First-principles data

| Crystal | Theory | Shortest distance to an Ru atom at the most stable adsorption site [Å] | Vertical distance above the outermost atom of the clean surface, at the minimum-energy site [Å] | Bader charge at the most stable site [e] | Absolute value of the Hirshfeld-projected spin moment on the adatom, most stable site [μB] |
|---|---|---|---|---|---|
| a single Ti adatom on Ru(0001) | r2SCAN+rVV10 | 2.37 | 1.76 | 1.12 | 0.00 |